r²SCAN with half a core hole predicts that an O atom (neighbours Zn at 1.90 Å (which has 4 O), Ga at 1.95 Å (5 O), Zn at 1.98 Å (4 O), In at 2.32 Å (6 O)) in low-density amorphous InGaZnO4 (5.53 g/cm³) (defect-free, quenched sample 1, 1 eV broadening, energy scale calibrated to ZnO's measured peak) (remark: such values missed their lab check; a learned potential made the glass) has an O K-edge onset energy (σ = 0.25 Mb) of 532.45 eV, an O K-edge absorption centroid position in the 528–548 eV window of 538.98 eV, a X-ray absorption peak energy Ep (O K edge, 1st of 3 peaks) of 534.6 eV, an O K-edge absorption peak energy (2nd of 3 peaks) of 539.5 eV and an O K-edge XANES peak position (peak 3 of 3) of 545.5 eV.

r²SCAN with half a core hole gives an O atom (neighbours Ga at 1.86 Å (which has 4 O), Ga at 1.98 Å (4 O), Zn at 2.06 Å (4 O), Zn at 2.08 Å (4 O); 3.01 Å from the defect) at an O vacancy (charge 0; the missing O was bonded to 2 Ga and 1 Zn; nearest metals Ga at 1.3 Å, Ga at 1.7 Å, Zn at 2.3 Å, Ga at 3.1 Å and Zn at 3.1 Å) in amorphous InGaZnO_x (In/Ga/Zn molar ratio 1/3/6) (1 eV broadening, energy scale calibrated to ZnO's measured peak) (remark: such values missed their lab check; a learned potential made the glass) an O K-edge onset energy (σ = 0.25 Mb) of 533.02 eV, an O K-edge absorption centroid position in the 528–548 eV window of 538.95 eV, a X-ray absorption peak energy Ep (O K edge, 1st of 3 peaks) of 534.9 eV, an O K-edge absorption peak energy (2nd of 3 peaks) of 536.3 eV and an O K-edge XANES peak position (peak 3 of 3) of 538.6 eV.